DFT results

Calculations on the etch step *ZnF2 + HCl(g) → *ZnF2-Cl + H (on 1 O), where Cl is shared with Zn (HCl splitting its H-Cl bond) on fluorinated wurtzite ZnO(101̄0) at an F density of 11.9 per square nanometre (1.34 nm² cell) with r2SCAN+rVV10 (remark: the surface is metastable, as it has a lower form) yield a product Zn-Cl bond length (new bond) of 2.30 Å.